Computed values

## otherwise H-covered Si0.75Ge0.25(001)-2×1, reaction Ge2H6(g) → GeH3* + GeH3* (dissociative adsorption) at the two atoms of one dimer (bare Si and bare Si), 2.41 nm² cell
r2SCAN+rVV10 results
remark: a structure isn't fully relaxed; one random arrangement of the alloy
distance between Ge and Si at the transition state, the shorter of two bonds the reaction forms: 2.61 Å
distance between Ge and Si at the transition state, the longer of two bonds the reaction forms: 3.30 Å
R(Ge-Ge) in the transition-state geometry, bond broken: 2.64 Å
lower bound on the magnitude of the imaginary frequency at the transition state: 186 cm^-1